Calculated properties

AlInGa2S6 (R3), neutral In-on-Ga antisite (site 1 of 2), 30-atom cell, from the pure elements
functional: PBEsol+D3(BJ)
remark: doubtful: it includes the strain energy of another functional's geometry
formation energy: 0.21 eV

tetragonal tungsten silicide (I4/mmm, tetragonal), neutral silicon monovacancy (V(Si)), cell size N_atoms = 27
functional: PBE
density of states within about 0.4 eV of the Fermi level: 0.322 states/eV per atom

KO3Br (R3m, rhombohedral), (11-20) face, 5.9 Å thick film
functional: PBE+D4
surface energy: 0.23 J/m²

hcp Ru (P63/mmc), (10-10) surface, 7.1 Å film
functional: EAM (force field)
surface energy: 2.93 J/m²

Mg3Cu2Ag3 (C222, orthorhombic)
functional: EAM (force field)
remark: doubtful: it relaxed to a cell whose proportions differ from the given one's by over 8%
volume: 17.7 Å³ per atom

orthorhombic NiGe (Pnma), (010) surface, 5.1 Å film
functional: PW91
density of states within about 0.4 eV of the Fermi level: 0.542 states/eV per atom

TiPdSi2 (P21/m), (001) surface, 13.7 Å film
functional: PBEsol
computed band gap: 0.00 eV

Ru2FeSn (Fm-3m), neutral Sn-on-Ru antisite, 32-atom cell, from the pure elements
functional: PBEsol
formation energy: 1.92 eV